r²SCAN-D4//rev-vdW-DF2 predicts that solid Al(C4H10O)Cl3 (SMILES of C4H10O: CCOCC) (molecular solid, space group: P21/c, formula units per primitive cell: 4) (remark: the same calculation in rev-vdW-DF2 missed its lab check on differences between like compounds) has a sublimation energy at 0 K without ZPE of 90.3 kJ/mol, a molar enthalpy of sublimation at T = 298 K of 86.2 kJ/mol and a D4 London dispersion contribution to the sublimation energy (no vibrations) of 39.6 kJ/mol.
HSE06 on r²SCAN+rVV10 geometries predicts that Pca2₁ ZrO2 with 6.25% Gd on cation sites, compensated by vacancies on 1.56% of O sites ((001) film, in-plane biaxial strain -3%, a single quasi-random Zr30Gd2O63 configuration, best (lowest) unconstrained path found for reversing P in 32 f.u.) (remark: 4f levels left out) has a theoretical energy gap (at the transition state) of 5.32 eV.
optB88-vdW//rev-vdW-DF2 predicts that the reaction cyclo[C(CH2CH3)(SiH)CHCHCHCH]* → (EtCp)* + SiH* on Si-terminated IrSi(011) (axes b < a < c) (remark: the same calculation in rev-vdW-DF2 missed its lab check; no saddle, as the path falls straight to the products) has a forward barrier on the proposed reaction coordinate, measured from the adsorbed reactant of 0.58 eV.
ωB97M-V/C-PCM//B3LYP-D4 gives acid hydrolysis of the In–O bond in the In2O3 cluster model In(OH)F(H2O)-OIn(OH)2(H2O) by aqueous H3O⁺ (hydrolysis reaction, 3 additional explicit waters, etchant concentration 1 mol/L) (remark: this method missed its lab check; the metal has fewer neighbors than in many solids, so may react far more easily than its film; the metal may hold too few waters; ωB97M-V's barriers on metals are below measured ones; forms with a further bridge, which can be much lower, were left out) a ΔG‡(25 °C, largest rise from reactants or any earlier minimum) of 70.9 kJ/mol and a log10 of the per-bond transition state theory rate in s⁻¹ at 25 °C in 1 M etchant of 0.4.